Relaxed structures from a DFT study of Cl on O's site next to a vacancy of O in Cu2O (Pn-3m)

They can include metastable forms and reference structures, such as a clean host or a free molecule. Learned potentials proposed many of the starting structures, and made any amorphous part.

A periodic cell (ClCu80O38, charge +1), relaxed in HSE06:
119
Lattice="-8.5633 4.2816 8.5633 8.5633 -8.5633 4.2816 8.5633 4.2816 8.5633" pbc="T T T"
Cu 1.021 -1.178 1.164
O 2.185 -2.177 2.189
Cu 3.243 -1.065 3.227
Cu 1.059 1.055 3.213
O 4.282 -4.292 4.276
O -0.023 -0.031 4.26
O 4.319 0.036 4.255
Cu 5.358 -5.359 5.343
Cu 3.208 -3.219 5.347
Cu 7.547 -3.211 5.314
Cu 1.062 -1.079 5.341
Cu 5.39 -1.042 5.32
Cu -1.062 1.061 5.345
Cu 3.241 1.098 5.321
Cu 7.415 -7.571 5.434
O 2.132 -2.148 6.423
O 6.485 -2.111 6.371
O -2.113 2.13 6.447
O 6.36 2.07 6.395
O 2.184 2.19 6.38
O 6.415 -6.406 6.451
Cu 5.446 -3.249 7.389
Cu 9.706 -3.214 7.434
Cu -1.122 -0.992 7.449
Cu 1.041 1.181 7.419
Cu 7.522 -5.334 7.485
Cu 1.074 -3.213 7.503
Cu 3.192 -1.089 7.502
Cu 7.515 -1.053 7.493
Cu 5.304 1.018 7.506
Cu -3.22 1.069 7.494
Cu 7.387 3.087 7.54
Cu -5.374 3.211 7.487
Cu -1.078 3.247 7.51
Cu 3.251 3.22 7.493
O 4.416 -4.412 8.399
O 8.602 -4.239 8.521
O -0.117 0.181 8.46
O 4.239 -0.039 8.611
O 8.531 0.023 8.609
O 4.333 4.239 8.597
O 8.414 4.099 8.697
Cu 3.379 -3.342 9.483
Cu 0.946 -0.875 9.531
Cu 5.43 -5.421 9.574
Cu 9.667 -5.308 9.597
Cu 7.521 -3.195 9.611
Cu 11.769 -3.204 9.634
Cu 9.618 -1.064 9.645
Cu -1.157 1.195 9.609
Cu 1.042 3.25 9.643
Cu -3.254 3.276 9.636
Cu 5.339 -1.077 9.67
Cu 7.424 1.031 9.719
Cu 3.201 1.066 9.666
Cu 5.33 3.132 9.715
O 6.427 -2.153 10.697
O 10.69 -2.144 10.705
O -2.196 2.22 10.738
O 2.124 2.156 10.692
Cl 2.226 -2.069 10.807
O 6.317 2.025 10.832
Cu -3.212 5.428 11.736
Cu 5.342 -3.181 11.775
Cu 9.61 -3.195 11.788
Cu 13.93 -3.232 11.788
Cu -1.067 -1.083 11.762
Cu 7.446 -1.058 11.796
Cu 11.769 -1.079 11.772
Cu 9.644 1.05 11.803
Cu -3.232 1.096 11.785
Cu 1.101 1.066 11.773
Cu 7.435 3.146 11.808
Cu -1.074 3.243 11.802
Cu 3.219 3.173 11.791
Cu 1.065 5.32 11.779
Cu 5.351 5.337 11.785
Cu 0.923 -3.381 11.942
Cu 5.284 0.98 12.092
Cu 3.58 -0.744 12.178
O 4.239 -4.237 12.811
O 0.043 -0.035 12.811
O 8.52 -4.227 12.879
O 8.539 -0.004 12.856
O 0.04 4.252 12.888
O 4.275 4.262 12.852
Cu 11.778 -3.257 13.903
Cu 3.21 -3.173 13.913
Cu 7.439 -3.128 13.923
Cu 1.108 -1.067 13.911
Cu 9.607 -1.097 13.904
Cu 5.301 -0.767 13.884
Cu 3.52 0.995 13.868
Cu 7.459 1.058 13.91
Cu 1.143 3.157 13.908
Cu 5.334 3.174 13.905
Cu -1.073 5.312 13.921
Cu 3.2 5.331 13.926
O 10.67 -2.195 14.947
O 6.354 -2.013 14.933
O 2.259 2.053 14.894
O 2.138 -2.141 15
O 6.423 2.141 14.992
O 2.127 6.409 14.996
Cu 11.811 -1.16 15.963
Cu 3.233 -1.044 16.022
Cu 7.472 -1.035 16.049
Cu 5.34 1.066 16.035
Cu 3.229 3.169 16.012
Cu 1.052 5.346 16.082
O 4.284 0.014 17.122
O 8.574 0.005 17.146
O 4.264 4.262 17.103
Cu 5.331 -1.091 18.182
Cu 9.629 -1.082 18.209
Cu 7.496 1.07 18.208
Cu 5.337 3.206 18.191
Cu 3.218 5.324 18.202
O 6.417 2.137 19.264

A periodic cell (ClCu80O38, net moment 1 μB), relaxed in HSE06:
119
Lattice="-8.5633 4.2816 8.5633 8.5633 -8.5633 4.2816 8.5633 4.2816 8.5633" pbc="T T T"
Cu 1.103 -1.048 1.087
O 2.124 -2.175 2.161
Cu 3.177 -1.124 3.272
Cu 1.179 1.071 3.323
O 4.209 -4.289 4.293
O 4.248 -0.027 4.315
O 0.271 -0.002 4.539
Cu 5.321 -5.342 5.343
Cu 2.792 -3.401 5.27
Cu 5.335 -1.114 5.349
Cu 3.211 1.121 5.347
Cu 7.535 -7.447 5.355
Cu 7.491 -3.187 5.373
Cu 1.123 -1.53 5.396
Cu -0.95 1.067 5.447
O 6.426 -6.396 6.414
O -2.142 2.14 6.396
O 6.416 -2.127 6.465
O 2.197 2.197 6.48
O 6.438 2.163 6.486
Cu 2.819 -1.905 7.096
Cu 7.501 -5.343 7.503
Cu 5.318 -3.248 7.452
Cu 9.632 -3.212 7.51
Cu -1.01 -1.108 7.461
Cu 7.459 -1.022 7.546
Cu -3.204 1.072 7.482
Cu 1.058 1.133 7.498
Cu -5.364 3.225 7.488
Cu -1.073 3.196 7.491
Cu 7.546 3.263 7.492
Cu 3.299 3.229 7.563
Cu 5.594 1.362 8.046
Cl 3.842 -0.288 8.109
O 4.243 -4.313 8.521
O 0.013 0.001 8.541
O 8.569 -4.284 8.591
O 8.55 0.049 8.609
O -4.277 4.277 8.567
O 0.001 4.254 8.579
O 4.378 4.311 8.621
Cu 5.338 -5.36 9.605
Cu 3.178 -3.236 9.589
Cu 7.433 -3.208 9.597
Cu 11.789 -3.229 9.626
Cu 1.065 -1.085 9.611
Cu 9.622 -1.073 9.632
Cu -1.072 1.049 9.632
Cu -3.216 3.19 9.639
Cu 9.666 -5.325 9.676
Cu 7.537 1.17 9.731
Cu 1.093 3.194 9.652
Cu 5.537 -0.493 9.822
Cu 5.482 3.294 9.75
Cu 3.76 1.364 9.875
O 6.289 -2.136 10.581
O 10.69 -2.171 10.686
O 2.196 -2.099 10.676
O -2.162 2.1 10.715
O 2.189 2.151 10.721
O 6.629 2.34 10.905
Cu 5.302 -3.211 11.721
Cu 7.402 -1.156 11.688
Cu 3.269 -1.002 11.733
Cu 1.125 -3.162 11.765
Cu 9.621 -3.24 11.769
Cu 13.977 -3.194 11.779
Cu -1.041 -1.054 11.759
Cu 11.762 -1.102 11.759
Cu -3.257 1.044 11.789
Cu 9.603 1.012 11.767
Cu 1.097 1.091 11.778
Cu 5.45 1.175 11.816
Cu -1.106 3.185 11.795
Cu 3.212 3.249 11.815
Cu -3.248 5.313 11.788
Cu 1.025 5.322 11.783
Cu 5.372 5.387 11.796
Cu 7.719 3.334 11.99
O 8.483 -0.103 12.76
O 0.003 0.033 12.848
O 4.327 0.059 12.835
O 0.06 -4.231 12.852
O -0.049 4.272 12.874
O 4.304 4.317 12.878
Cu 3.21 -3.21 13.916
Cu 7.463 -3.25 13.916
Cu 11.79 -3.218 13.928
Cu 9.559 -1.159 13.851
Cu 1.067 -1.051 13.918
Cu 5.338 -1.074 13.907
Cu 7.492 1.015 13.878
Cu 3.225 1.092 13.921
Cu 1.048 3.214 13.934
Cu 5.38 3.23 13.936
Cu 3.204 5.379 13.931
Cu -1.096 5.359 13.961
O 6.376 -2.182 14.979
O 10.645 -2.182 14.959
O 2.134 -2.136 14.983
O 2.134 2.145 14.997
O 6.455 2.113 14.964
O 2.11 6.453 14.977
Cu 9.557 0.885 15.626
Cu 7.462 -1.107 16.036
Cu 11.703 -1.061 15.998
Cu 3.223 -1.077 16.057
Cu 5.377 1.056 16.052
Cu 3.214 3.214 16.062
Cu 1.055 5.38 16.069
O 8.571 -0.005 17.029
O 4.311 -0.016 17.129
O 4.296 4.28 17.127
Cu 9.613 -1.058 18.146
Cu 7.532 1.065 18.135
Cu 5.374 -1.077 18.23
Cu 5.381 3.204 18.186
Cu 3.214 5.341 18.202
O 6.478 2.136 19.237

A periodic cell (ClCu80O38, charge -1), relaxed in HSE06:
119
Lattice="-8.5633 4.2816 8.5633 8.5633 -8.5633 4.2816 8.5633 4.2816 8.5633" pbc="T T T"
Cu 1.08 -1.033 0.985
O 2.087 -2.116 2.131
Cu 3.203 -1.075 3.207
Cu 1.125 1.101 3.18
O 4.254 -4.331 4.3
O 4.32 -0.035 4.286
O 0.034 0.063 4.265
Cu 7.567 -7.497 5.249
Cu 5.37 -5.39 5.34
Cu 7.509 -3.276 5.347
Cu 3.173 -3.235 5.34
Cu 1.078 -1.051 5.322
Cu -1.057 1.127 5.327
Cu 3.245 1.056 5.337
Cu 5.365 -1.125 5.367
O 6.496 -6.451 6.364
O 2.085 -2.173 6.391
O 6.412 -2.228 6.437
O 6.355 2.115 6.443
O -2.161 2.181 6.38
O 2.168 2.154 6.383
Cu 7.532 -5.351 7.448
Cu 5.279 -3.234 7.529
Cu 9.668 -3.192 7.475
Cu 3.135 -1.142 7.547
Cu 7.451 -1.11 7.503
Cu -0.996 -0.973 7.536
Cu 5.299 1.024 7.52
Cu -3.201 1.102 7.487
Cu 1.129 1.09 7.494
Cu -5.379 3.089 7.482
Cu -1.081 3.227 7.483
Cu 3.226 3.206 7.487
Cu 7.484 3.211 7.451
O 8.571 -4.258 8.536
O 4.153 -4.23 8.611
O 4.234 -0.053 8.603
O 0.126 0.023 8.614
O 8.505 0.002 8.561
O -4.232 4.034 8.594
O -0.008 4.276 8.592
O 4.289 4.258 8.586
Cu 2.583 -3.318 9.387
Cu 0.854 -1.604 9.413
Cu 5.272 -5.299 9.636
Cu 9.647 -5.335 9.603
Cu 7.489 -3.213 9.632
Cu 11.757 -3.208 9.616
Cu 9.59 -1.066 9.626
Cu 5.35 -1.094 9.665
Cu -0.976 1.034 9.686
Cu 3.226 1.061 9.682
Cu 7.46 1.076 9.665
Cu -3.152 3.045 9.693
Cu 1.078 3.216 9.659
Cu 5.375 3.21 9.672
O 6.407 -2.191 10.736
O 10.666 -2.15 10.688
O 2.172 2.161 10.734
O -2.061 2.047 10.796
O 6.433 2.158 10.769
Cu 0.827 -3.312 11.143
Cl 3.085 -2.108 11.616
Cu -3.326 5.337 11.64
Cu -1 -1.146 11.705
Cu 5.427 -3.413 11.799
Cu 9.609 -3.218 11.781
Cu 13.902 -3.236 11.766
Cu 7.423 -1.059 11.79
Cu 11.743 -1.095 11.77
Cu -3.19 1.001 11.826
Cu 1.124 1.067 11.799
Cu 9.587 1.085 11.763
Cu -1.032 3.181 11.834
Cu 3.274 3.206 11.829
Cu 7.53 3.263 11.765
Cu 1.051 5.358 11.769
Cu 5.393 5.39 11.751
Cu 3.551 -0.078 12.119
Cu 5.427 1.336 12.203
O 0.064 -4.249 12.699
O 0.037 -0.037 12.81
O 8.507 0.024 12.841
O 0.008 4.293 12.881
O 4.315 4.362 12.862
Cu 7.342 -3.209 13.799
Cu 5.265 -0.566 13.833
Cu 11.767 -3.221 13.915
Cu 1.129 -1.074 13.898
Cu 9.588 -1.069 13.897
Cu 7.479 1.127 13.939
Cu 1.102 3.23 13.947
Cu -1.111 5.343 13.935
Cu 3.172 5.402 13.895
Cu 3.263 -3.411 13.971
Cu 3.638 1.339 13.994
Cu 5.413 3.349 13.973
O 6.09 -2.139 14.671
O 2.22 -2.164 14.937
O 2.031 6.433 14.926
O 10.678 -2.142 14.959
O 2.198 2.163 14.994
O 6.477 2.258 15.043
Cu 7.212 -1.207 15.788
Cu 3.254 -1.043 15.985
Cu 9.493 0.964 15.954
Cu 1.001 5.356 16.034
Cu 11.717 -1.051 16.062
Cu 5.377 1.13 16.054
Cu 3.216 3.255 16.085
O 8.296 -0.221 16.865
O 4.286 0.03 17.094
O 4.294 4.32 17.15
Cu 9.474 -1.123 18.057
Cu 7.386 0.96 18.064
Cu 5.324 -1.078 18.181
Cu 5.338 3.209 18.206
Cu 3.181 5.37 18.21
O 6.395 2.097 19.232

A periodic cell (ClCu80O38, charge +1), relaxed in DD-r2SCAN (12.1% exact exchange):
119
Lattice="-8.4975 4.2487 8.4975 8.4975 -8.4975 4.2487 8.4975 4.2487 8.4975" pbc="T T T"
Cu 1.012 -1.164 1.151
O 2.17 -2.154 2.17
Cu 3.221 -1.055 3.204
Cu 1.043 1.036 3.197
O 4.253 -4.262 4.24
O -0.038 -0.044 4.225
O 4.294 0.033 4.228
Cu 5.319 -5.321 5.301
Cu 3.187 -3.196 5.301
Cu 7.499 -3.194 5.275
Cu 1.05 -1.074 5.297
Cu 5.357 -1.039 5.283
Cu -1.056 1.047 5.308
Cu 3.222 1.086 5.286
Cu 7.36 -7.514 5.39
O 6.444 -2.103 6.324
O 6.309 2.048 6.35
O 2.173 2.174 6.334
O 6.366 -6.36 6.404
O 2.12 -2.131 6.368
O -2.094 2.112 6.404
Cu 5.408 -3.231 7.334
Cu 7.47 -5.296 7.427
Cu 1.076 -3.188 7.448
Cu 9.648 -3.204 7.359
Cu 3.171 -1.082 7.445
Cu -1.099 -0.971 7.412
Cu 7.458 -1.047 7.44
Cu -3.2 1.06 7.437
Cu 1.037 1.18 7.371
Cu -5.333 3.18 7.428
Cu 3.232 3.197 7.438
Cu 5.261 1.006 7.454
Cu 7.33 3.063 7.48
Cu -1.074 3.229 7.456
O 4.379 -4.378 8.34
O 8.548 -4.207 8.448
O -0.107 0.194 8.418
O 8.458 0.03 8.548
O 4.307 4.21 8.535
O 4.205 -0.041 8.553
O 8.353 4.073 8.62
Cu 3.356 -3.296 9.41
Cu 5.388 -5.381 9.504
Cu 9.6 -5.267 9.522
Cu 7.477 -3.173 9.531
Cu 0.959 -0.836 9.495
Cu -1.151 1.202 9.546
Cu 11.683 -3.178 9.557
Cu 5.309 -1.075 9.591
Cu 9.542 -1.052 9.569
Cu 3.166 1.072 9.579
Cu 5.278 3.098 9.648
Cu 1.024 3.243 9.567
Cu -3.235 3.264 9.564
Cu 7.35 1.017 9.653
O 6.393 -2.144 10.611
O 10.608 -2.126 10.616
O 2.095 2.152 10.601
Cl 2.232 -2.034 10.743
O -2.187 2.221 10.663
O 6.241 1.988 10.762
Cu 5.311 -3.162 11.681
Cu 9.533 -3.161 11.694
Cu 13.825 -3.202 11.698
Cu -1.059 -1.073 11.671
Cu 7.394 -1.051 11.705
Cu 11.68 -1.071 11.676
Cu 9.572 1.047 11.711
Cu -3.209 1.093 11.696
Cu 1.078 1.069 11.676
Cu 7.358 3.107 11.718
Cu -1.064 3.225 11.722
Cu 3.19 3.151 11.694
Cu 1.059 5.279 11.695
Cu 5.312 5.289 11.697
Cu -3.189 5.391 11.651
Cu 0.926 -3.347 11.84
Cu 5.242 0.945 12.021
Cu 3.583 -0.785 12.119
O 4.201 -4.2 12.707
O 0.051 -0.042 12.715
O 8.444 -4.176 12.78
O 8.475 0.002 12.757
O 0.05 4.216 12.802
O 4.248 4.217 12.754
Cu 3.183 -3.154 13.817
Cu 11.688 -3.23 13.795
Cu 7.374 -3.087 13.819
Cu 1.098 -1.068 13.819
Cu 9.533 -1.084 13.797
Cu 5.278 -0.736 13.789
Cu 3.524 0.963 13.755
Cu 7.408 1.056 13.811
Cu 1.15 3.115 13.793
Cu 5.303 3.141 13.804
Cu -1.059 5.266 13.825
Cu 3.179 5.277 13.819
O 10.584 -2.178 14.832
O 6.299 -1.983 14.827
O 2.263 2.008 14.753
O 2.12 -2.135 14.905
O 6.394 2.137 14.895
O 2.114 6.346 14.879
Cu 11.719 -1.152 15.842
Cu 3.212 -1.041 15.911
Cu 7.418 -1.018 15.934
Cu 5.311 1.064 15.917
Cu 3.206 3.129 15.871
Cu 1.041 5.303 15.961
O 4.26 0.016 16.993
O 8.516 0.009 17.021
O 4.216 4.226 16.961
Cu 5.294 -1.084 18.046
Cu 5.286 3.186 18.046
Cu 9.561 -1.076 18.073
Cu 7.442 1.068 18.073
Cu 3.185 5.284 18.055
O 6.361 2.129 19.112

A periodic cell (ClCu80O38, net moment 1 μB), relaxed in DD-r2SCAN (12.1% exact exchange):
119
Lattice="-8.4975 4.2487 8.4975 8.4975 -8.4975 4.2487 8.4975 4.2487 8.4975" pbc="T T T"
Cu 1.099 -1.043 1.08
O 2.105 -2.164 2.155
Cu 3.154 -1.114 3.252
Cu 1.198 1.052 3.331
O 4.172 -4.253 4.264
O 4.208 -0.018 4.29
O 0.347 -0.021 4.574
Cu 2.74 -3.421 5.235
Cu 7.48 -7.392 5.3
Cu 5.277 -5.305 5.301
Cu 7.431 -3.153 5.333
Cu 5.302 -1.104 5.297
Cu 3.192 1.171 5.285
Cu 1.15 -1.576 5.392
Cu -0.898 1.043 5.433
O -2.114 2.111 6.335
O 6.375 -6.357 6.358
O 6.357 -2.111 6.425
O 2.182 2.223 6.431
O 6.356 2.13 6.459
Cu 2.833 -2.009 7.094
Cu 7.433 -5.301 7.438
Cu 5.271 -3.246 7.389
Cu 9.55 -3.184 7.448
Cu -0.997 -1.099 7.407
Cu -3.175 1.061 7.418
Cu 1.031 1.18 7.447
Cu -5.32 3.201 7.43
Cu -1.059 3.163 7.429
Cu 7.48 3.229 7.434
Cu 7.389 -1.005 7.494
Cu 3.285 3.232 7.511
Cl 3.732 -0.247 7.957
Cu 5.553 1.359 8.038
O 4.203 -4.309 8.449
O 8.484 -4.241 8.52
O 0.021 0.011 8.471
O 8.475 0.061 8.548
O 0.001 4.219 8.513
O 4.371 4.284 8.571
Cu 5.301 -5.338 9.521
Cu 3.15 -3.234 9.512
Cu 7.334 -3.171 9.492
Cu 11.697 -3.202 9.543
Cu 1.048 -1.077 9.545
Cu 9.583 -5.258 9.6
Cu 9.542 -1.06 9.553
Cu -1.061 1.041 9.556
Cu -3.188 3.169 9.56
Cu 1.096 3.154 9.561
Cu 5.479 -0.432 9.73
Cu 7.485 1.181 9.676
Cu 5.472 3.283 9.703
Cu 3.784 1.36 9.798
O 6.171 -2.102 10.437
O 10.604 -2.152 10.596
O 2.188 -2.084 10.585
O -2.147 2.082 10.63
O 2.194 2.109 10.607
O 6.62 2.358 10.863
Cu 5.233 -3.176 11.6
Cu 7.3 -1.163 11.553
Cu 3.25 -0.985 11.629
Cu 9.542 -3.213 11.674
Cu 13.884 -3.164 11.691
Cu 1.125 -3.138 11.67
Cu 11.67 -1.091 11.665
Cu -1.026 -1.037 11.661
Cu -3.238 1.043 11.702
Cu 9.521 0.986 11.68
Cu 1.102 1.077 11.668
Cu 5.427 1.186 11.729
Cu -1.109 3.161 11.713
Cu 3.189 3.208 11.711
Cu -3.232 5.272 11.695
Cu 1.002 5.268 11.692
Cu 5.325 5.336 11.701
Cu 7.72 3.313 11.954
O 8.385 -0.137 12.628
O 0.066 -4.205 12.745
O 4.256 -4.245 12.747
O 0.003 0.049 12.745
O 4.298 0.071 12.725
O -0.065 4.24 12.789
O 4.27 4.268 12.777
Cu 9.459 -1.179 13.718
Cu 3.177 -3.184 13.806
Cu 7.399 -3.23 13.806
Cu 11.701 -3.202 13.822
Cu 5.29 -1.064 13.792
Cu 1.047 -1.04 13.808
Cu 7.437 0.988 13.761
Cu 3.202 1.086 13.809
Cu 1.035 3.189 13.83
Cu 5.344 3.196 13.831
Cu 3.179 5.327 13.823
Cu -1.112 5.31 13.872
O 10.54 -2.186 14.83
O 6.419 2.089 14.848
O 6.316 -2.168 14.857
O 2.099 -2.124 14.865
O 2.118 2.128 14.88
O 2.096 6.4 14.861
Cu 9.482 0.826 15.475
Cu 3.189 -1.073 15.93
Cu 7.396 -1.103 15.91
Cu 11.596 -1.075 15.863
Cu 5.342 1.045 15.926
Cu 3.189 3.191 15.938
Cu 1.043 5.343 15.947
O 8.504 -0.011 16.894
O 4.278 -0.019 16.99
O 4.262 4.253 16.994
Cu 9.537 -1.056 18.006
Cu 7.479 1.059 17.99
Cu 5.341 3.182 18.042
Cu 5.314 -1.08 18.098
Cu 3.189 5.303 18.066
O 6.434 2.124 19.084

A periodic cell (ClCu80O38, charge -1), relaxed in DD-r2SCAN (12.1% exact exchange):
119
Lattice="-8.4975 4.2487 8.4975 8.4975 -8.4975 4.2487 8.4975 4.2487 8.4975" pbc="T T T"
Cu 1.101 -1.018 0.971
O 2.079 -2.097 2.126
Cu 1.125 1.094 3.14
Cu 3.193 -1.062 3.192
O 0.038 0.068 4.218
O 4.216 -4.297 4.283
O 4.314 -0.033 4.26
Cu 7.538 -7.439 5.191
Cu 5.333 -5.353 5.3
Cu 7.456 -3.261 5.309
Cu 3.145 -3.202 5.311
Cu 5.34 -1.122 5.337
Cu 1.074 -1.032 5.276
Cu -1.043 1.124 5.277
Cu 3.239 1.052 5.294
O 6.464 -6.411 6.298
O 2.163 2.149 6.322
O -2.137 2.167 6.33
O 6.365 -2.231 6.401
O 2.061 -2.146 6.351
O 6.301 2.112 6.407
Cu 7.487 -5.315 7.375
Cu 9.596 -3.17 7.407
Cu -3.168 1.092 7.431
Cu 1.141 1.097 7.437
Cu -5.332 3.042 7.434
Cu -1.07 3.212 7.427
Cu 3.208 3.189 7.43
Cu 7.441 3.196 7.394
Cu 5.228 -3.201 7.499
Cu 3.106 -1.129 7.503
Cu 7.392 -1.108 7.453
Cu -0.972 -0.935 7.488
Cu 5.255 1.021 7.472
O 8.503 -4.223 8.462
O 8.439 0.007 8.493
O -4.182 3.97 8.537
O 4.259 4.228 8.532
O -0.013 4.259 8.536
O 4.102 -4.168 8.588
O 0.16 0.039 8.563
O 4.199 -0.05 8.55
Cu 2.524 -3.273 9.311
Cu 0.828 -1.596 9.339
Cu 9.576 -5.288 9.52
Cu 11.664 -3.182 9.539
Cu 5.221 -5.244 9.587
Cu 7.433 -3.187 9.555
Cu 5.328 -1.086 9.584
Cu 9.518 -1.051 9.551
Cu -0.94 1.031 9.635
Cu 3.212 1.074 9.621
Cu 7.393 1.057 9.599
Cu -3.109 3.001 9.639
Cu 1.073 3.215 9.593
Cu 5.332 3.179 9.608
O 10.584 -2.129 10.605
O 6.357 -2.183 10.659
O -2.022 2.023 10.744
O 6.372 2.124 10.699
O 2.166 2.178 10.659
Cu 0.803 -3.27 11.028
Cl 3.113 -2.111 11.535
Cu -3.309 5.306 11.534
Cu -0.971 -1.143 11.603
Cu 5.411 -3.428 11.708
Cu 9.534 -3.183 11.696
Cu 13.798 -3.211 11.682
Cu 7.368 -1.051 11.697
Cu 11.651 -1.083 11.686
Cu 1.128 1.082 11.714
Cu 9.509 1.082 11.676
Cu 3.258 3.215 11.747
Cu 7.47 3.231 11.673
Cu 1.055 5.34 11.686
Cu 5.365 5.358 11.658
Cu -3.158 0.989 11.759
Cu -1.008 3.163 11.766
Cu 3.496 -0.059 12.021
Cu 5.362 1.341 12.131
O 0.103 -4.207 12.583
O 0.048 -0.032 12.703
O 8.432 0.034 12.744
O 0.016 4.287 12.793
O 4.29 4.361 12.776
Cu 7.261 -3.165 13.678
Cu 5.21 -0.512 13.723
Cu 11.683 -3.182 13.815
Cu 1.126 -1.064 13.787
Cu 9.515 -1.043 13.79
Cu 7.411 1.135 13.835
Cu 1.101 3.219 13.843
Cu -1.101 5.316 13.846
Cu 3.142 5.391 13.789
Cu 3.245 -3.43 13.88
Cu 3.625 1.349 13.874
Cu 5.378 3.346 13.878
O 5.993 -2.105 14.515
O 2.219 -2.155 14.8
O 10.606 -2.1 14.848
O 1.995 6.409 14.806
O 2.187 2.143 14.868
O 6.438 2.268 14.944
Cu 7.12 -1.191 15.632
Cu 9.404 0.959 15.821
Cu 3.23 -1.036 15.853
Cu 5.334 1.137 15.927
Cu 0.985 5.33 15.907
Cu 11.623 -1.016 15.961
Cu 3.193 3.227 15.96
O 8.206 -0.22 16.709
O 4.25 0.034 16.956
O 4.263 4.288 17.02
Cu 9.382 -1.096 17.903
Cu 7.31 0.946 17.91
Cu 5.277 -1.062 18.045
Cu 5.296 3.184 18.071
Cu 3.159 5.325 18.079
O 6.349 2.077 19.084

A periodic cell (ClCu80O38, charge +1), relaxed in r2SCAN:
119
Lattice="-8.4939 4.2469 8.4939 8.4939 -8.4939 4.2469 8.4939 4.2469 8.4939" pbc="T T T"
Cu 1.01 -1.147 1.133
O 2.164 -2.142 2.152
Cu 3.216 -1.057 3.202
Cu 1.035 1.026 3.198
O 4.256 -4.271 4.23
O -0.055 -0.054 4.215
O 4.29 0.016 4.24
Cu 5.319 -5.327 5.298
Cu 3.192 -3.196 5.284
Cu 7.507 -3.203 5.281
Cu 1.047 -1.072 5.285
Cu 5.358 -1.054 5.293
Cu -1.062 1.043 5.305
Cu 3.217 1.078 5.289
Cu 7.359 -7.505 5.382
O 2.129 -2.124 6.348
O 6.449 -2.116 6.331
O 2.168 2.175 6.327
O 6.362 -6.363 6.409
O 6.302 2.039 6.361
O -2.098 2.107 6.403
Cu 5.405 -3.24 7.341
Cu 9.656 -3.218 7.336
Cu 7.467 -5.296 7.426
Cu 1.102 -3.18 7.446
Cu 3.178 -1.088 7.443
Cu -1.089 -0.956 7.424
Cu 7.448 -1.046 7.446
Cu -3.213 1.055 7.429
Cu 1.032 1.189 7.373
Cu -5.339 3.166 7.419
Cu -1.086 3.237 7.448
Cu 3.23 3.197 7.43
Cu 5.253 1.001 7.468
Cu 7.327 3.068 7.475
O 4.363 -4.375 8.348
O 8.548 -4.199 8.437
O -0.108 0.213 8.432
O 8.44 0.044 8.548
O 4.307 4.212 8.523
O 4.194 -0.043 8.565
O 8.355 4.093 8.595
Cu 3.314 -3.255 9.359
Cu 5.375 -5.382 9.505
Cu 9.595 -5.262 9.512
Cu 7.481 -3.169 9.526
Cu 11.682 -3.175 9.542
Cu 0.96 -0.776 9.549
Cu 3.135 1.094 9.545
Cu 1.005 3.267 9.548
Cu 5.308 -1.075 9.599
Cu 9.531 -1.04 9.556
Cu -1.16 1.222 9.551
Cu 5.258 3.091 9.644
Cu -3.245 3.273 9.561
Cu 7.324 1.019 9.653
O 6.4 -2.146 10.612
O 10.603 -2.119 10.591
O 2.065 2.168 10.579
Cl 2.249 -2.001 10.746
O -2.197 2.24 10.669
O 6.204 1.974 10.765
Cu 5.307 -3.156 11.682
Cu 13.816 -3.19 11.687
Cu 9.524 -3.146 11.672
Cu -1.055 -1.068 11.664
Cu 11.677 -1.07 11.656
Cu 7.391 -1.043 11.708
Cu -3.211 1.096 11.691
Cu 1.04 1.088 11.653
Cu 9.569 1.058 11.695
Cu 3.172 3.149 11.673
Cu 7.331 3.097 11.707
Cu -1.064 3.233 11.729
Cu 1.058 5.278 11.694
Cu 5.31 5.271 11.691
Cu -3.179 5.378 11.676
Cu 0.923 -3.333 11.79
Cu 5.255 0.899 12.033
Cu 3.662 -0.898 12.172
O 4.188 -4.202 12.692
O 0.062 -0.049 12.714
O 8.483 0.011 12.749
O 4.247 4.19 12.74
O 8.426 -4.15 12.757
O 0.057 4.216 12.81
Cu 3.552 0.911 13.749
Cu 3.182 -3.154 13.811
Cu 11.682 -3.227 13.782
Cu 7.375 -3.077 13.828
Cu 1.108 -1.073 13.825
Cu 9.537 -1.077 13.789
Cu 5.332 -0.724 13.822
Cu 7.413 1.06 13.809
Cu 1.161 3.093 13.772
Cu 5.304 3.116 13.795
Cu -1.056 5.258 13.836
Cu 3.179 5.251 13.804
O 2.278 1.971 14.711
O 10.579 -2.179 14.823
O 2.125 -2.144 14.916
O 6.315 -1.989 14.865
O 6.413 2.145 14.902
O 2.115 6.324 14.861
Cu 11.711 -1.153 15.838
Cu 3.202 3.105 15.835
Cu 3.223 -1.047 15.911
Cu 5.322 1.062 15.909
Cu 7.435 -1.01 15.955
Cu 1.032 5.301 15.95
O 4.19 4.215 16.934
O 4.272 0.014 16.989
O 8.531 0.033 17.026
Cu 5.294 -1.088 18.049
Cu 5.267 3.192 18.027
Cu 3.165 5.281 18.028
Cu 9.57 -1.065 18.072
Cu 7.449 1.088 18.076
O 6.349 2.146 19.099
